Simulation summary

* zinc-blende GaN in F-43m, no. 216, (110) facet, film 4.8 angstroms in thickness: PBEsol conduction band minimum below the vacuum level 4.34 eV; vs observed: GaN (wurtzite, P63mc): electron affinity 4.1 eV (298 K)